When a surface Co atom (bonded to 7 Si, and to S of the adsorbate; 0.3 Å below the adsorbate-free surface's top heavy atom) beside intact adsorbed BuSH on bare CoSi2(111), ending in a Si-Co-Si trilayer (coverage 0.91 per nm²) is calculated with RPBE ΔSCF on r2SCAN+rVV10 geometries (remark: its lab check passed, but had no case like this; its calibration, in a metal, may not carry over), the Co 2p3/2 XPS peak position on a Fermi-referenced binding-energy scale calibrated with one measured line is 778.44 eV.

We ran RPBE ΔSCF on r2SCAN+rVV10 geometries on a surface Co atom (bonded to 9 Co, and to Mo of the adsorbate; 0.2 Å below the adsorbate-free surface's top heavy atom) beside the adsorbed product of the step MoF6 → MoF5* + F* on bare Co(0001) (coverage 1.19 per nm²) (remark: its lab check passed, but had no case like this; its calibration, in a metal, may not carry over; the product may have lower forms; about the mean of a spin-split line) and found that its Co 2p3/2 XPS peak position on a Fermi-referenced binding-energy scale calibrated with one measured line is 778.17 eV.